Simulation summary

When Zr₅Si₂As (#69) is calculated with r²SCAN, the near-Fermi-level density of states (DOS, window half-width ≈ 0.4 eV) is 0.776 states/eV per atom.

We ran HISS on the (100) face of Cu₂AgNi (#139) (3.7 Å film) and found that its near-Fermi-level density of states (DOS, window half-width ≈ 0.2 eV) is 0.336 states/eV per atom.